Calculated properties

Compound & Space group & System & Theory & Surface energy [J/m2] \\
\hline
Ba4Sr4Ca4H5F19 & P-42m & (001) surface & r2SCAN meta-GGA & 0.42 \\